Simulation summary

MgZnSiO4 [Cmc21, no. 36] by LC-ωPBE (remark: doubtful: the cell and its end members may not have kept one structure) -> mixing enthalpy with respect to Cmc21 Mg2SiO4 and Cmc21 Zn2SiO4 2.706 meV per atom
Mg3ZnSi2O8 [Cm] by r2SCAN (remark: doubtful: the cell and its end members may not have kept one structure) -> mixing enthalpy with respect to Cmc21 Mg2SiO4 and Cmc21 Zn2SiO4 0.519 meV per atom